DFT results

GGA-PBEsol gives MgIn₂GeN₄ in I4̄2m, #121 (remark: without LO-TO splitting) an ω_max(Γ) of 677 cm⁻¹.